Simulation summary

- freestanding (111)-oriented monoclinic Hf0.5Zr0.5O2 (P21/c) thin film with a thickness of 4 cation layers, Hf and Zr in alternate planes, bare: r2SCAN+rVV10 (remark: this method missed its lab check) change from the bulk in the spacing between cation layers 1 and 2 (counted from the surface, mean of both faces) -0.1 %, change from the bulk in the spacing between cation layers 2 and 3 (counted from the surface, mean of both faces) 0.4 %
- a free-standing (001) film of 6 cation layers cut from tetragonal (P42/nmc) HfO2, indexed on a 3.6 × 3.6 × 5.2 Å cell, with 2 H2O taken up on each face per 25 Å² cell: r2SCAN+rVV10 (remark: not checked against measurements; the film left that phase as it relaxed, and what it became depends on the search; sensitive to the arrangement of H) change from the bulk in the spacing between cation layers 1 and 2 (counted from the face with the higher vacuum level) 3.1 %, change from the bulk in the spacing between cation layers 2 and 3 (counted from the face with the higher vacuum level) 2.8 %, change from the bulk in the spacing between cation layers 3 and 4 (counted from the face with the higher vacuum level) 2.8 %, change from the bulk in the spacing between cation layers 4 and 5 (counted from the face with the higher vacuum level) 2.9 %, change from the bulk in the spacing between cation layers 5 and 6 (counted from the face with the higher vacuum level) 3.1 %
- free-standing (111) slab of polar orthorhombic (Pca21) ZrO2 with 5 cation layers, polar axis c, with 1 HF taken up on each face per 46 Å² cell: r2SCAN+rVV10 (remark: not checked against measurements; it may have no barrier to the lower form; only metastable) change from the bulk in the spacing between cation layers 1 and 2 (counted from the polarization's positive face) -1.2 %, change from the bulk in the spacing between cation layers 2 and 3 (counted from the polarization's positive face) 0.9 %, change from the bulk in the spacing between cation layers 3 and 4 (counted from the polarization's positive face) 0.9 %, change from the bulk in the spacing between cation layers 4 and 5 (counted from the polarization's positive face) 0.3 %